Q: What does r2SCAN meta-GGA give for Cu2GeTeS2 (space group Imm2, #44)?
A: The density is 5.19 g/cm³, the energy above competing phases is 25 meV/atom and the cohesive energy is 3.61 eV/atom.

Task: estimate the RPBE result for a (101) slab of Pd7Au4Cd (space group P-1, #2).
Answer: surface energy 0.9 J/m²

Q: What does HSE06 hybrid DFT give for SrBeSbH (space group P3m1, #156)?
A: The calculated band gap is 2.0 eV.

Q: What does r2SCAN meta-GGA give for Cu2GeSe4 (space group I-42m, #121)?
A: The energy of formation is -0.2 eV per atom.

Q: What does r2SCAN meta-GGA give for Tb2Ag2GaAl3 (space group P2/m) (no spin) (remark: 4f levels left out)?
A: The calculated band gap is 0.0 eV.

Task: estimate the HSE06 hybrid DFT result for a neutral Se vacancy in CsDyCdSe3 (space group Cmcm) (remark: 4f moments left out).
Answer: change of the net moment by a vacancy 0.00 μB

Q: What does learned potential, on a structure that it relaxed and DFT didn't give for a (110) slab of Pt2GeBi3 (space group Pm, #6)?
A: The adsorption energy of O by a learned potential, on a structure that it relaxed and DFT didn't is 1.07 eV.

Q: What does learned potential, on a structure that it relaxed and DFT didn't give for the (001) surface of InBi (space group P4/nmm)?
A: The adsorption energy of O by a learned potential, on a structure that it relaxed and DFT didn't is 0.80 eV.

Q: What does r2SCAN+rVV10 give for Ga2GeTe (space group I-42d, #122)?
A: The elongation of the equilibrium shape is 1.04, the flatness of the equilibrium shape is 1, the share of the equilibrium shape on its main form of face is 38 %, the mean surface energy of the equilibrium shape is 0.76 J/m², the formation energy of a 5 nm particle is -0.069 eV per atom and the sphericity of the equilibrium shape is 0.96.

Task: estimate the r2SCAN+rVV10 result for the (001) surface of BaMgBiF (space group P4/nmm) (remark: may be polar).
Answer: surface energy 0.8 J/m²

Q: What does optB86b-vdW give for Sn2SeBr2 (space group R-3m, #166)?
A: The net moment is 0.0 μB per atom.

Q: What does r2SCAN meta-GGA give for Ba2NbO4 (space group I4/mmm, #139) (spin-restricted)?
A: The energy of formation is -3.0 eV per atom.

Task: estimate the r2SCAN meta-GGA result for a (100) slab of LiSc3Se4 (space group I4/mmm, #139) (remark: on (100), next to Sc).
Answer: barrier to splitting adsorbed NH3 in r2SCAN 1.99 eV, barrier to splitting gaseous NH3 in r2SCAN 1.03 eV, energy of NH3's fragments side by side in r2SCAN -0.58 eV and transition-state energy for splitting NH3 in r2SCAN 1.031 eV

Task: estimate the r2SCAN meta-GGA result for Dy2Au3Ga5 (space group Ibam, #72) (remark: 4f moments left out).
Answer: net moment 0.0 μB per atom

Q: What does r2SCAN+rVV10 give for ZnSnAs2 (space group R3m, #160)?
A: The shear modulus is 33 GPa and the Young's modulus is 83 GPa.
In the lab, ZnSnAs2 (I-42d) shows a Young's modulus of 97.7 GPa.

Task: estimate the HSE06 hybrid DFT result for Na3BS3 (space group C2/c, #15).
Answer: calculated band gap 3.6 eV

Task: estimate the G₀W₀@r2SCAN result for RbK3(SeO3)2 (space group P-3, #147).
Answer: calculated excess of the least direct gap over the band gap by G0W0, before the exciton 0.27 eV

Q: What does HSE06 hybrid DFT give for Mg(ClO4)2 (space group P21/c, #14)?
A: The calculated least direct gap is 8.01 eV.

Task: estimate the r2SCAN meta-GGA result for a (015) slab of Li4Pr3Ge4 (space group Immm, #71) (remark: perhaps lowered by a distortion).
Answer: surface energy 1.1 J/m²

Q: What does r2SCAN+rVV10, against HSE06's band edges give for O in an interstitial position in Sn2Te5 (space group C2/m, #12)?
A: The defect's acceptor level, above the valence-band top is 0.09 eV and the defect's deepest level, from the nearer band edge is 0.09 eV.

Q: What does DD-RSH-CAM with spin-orbit coupling give for chalcopyrite ZnSnP2 (space group I-42d, #122)?
A: The calculated band gap is 1.8 eV.
When it is measured, the band gap is 1.45 eV (chalcopyrite, 300 K, direct, undoped).

Task: estimate the r2SCAN meta-GGA result for ZrCoGe3 (space group Cmmm, #65) (remark: with most of the surface rearranged).
Answer: mean surface energy of the equilibrium shape 1.188 J/m², share of the equilibrium shape on its main form of face 60 %, flatness of the equilibrium shape 1.03, elongation of the equilibrium shape 1.06, sphericity of the equilibrium shape 0.93 and formation energy of a 5 nm particle -0.203 eV per atom

Q: What does r2SCAN meta-GGA give for Cu3TeS3Cl (space group R3m, #160)?
A: The density is 4.68 g/cm³, the energy above competing phases is 27 meV/atom and the cohesive energy is 3.31 eV/atom.

Task: estimate the r2SCAN+rVV10 result for orthorhombic Ta2NiSe5.
Answer: energy of formation -0.8 eV per atom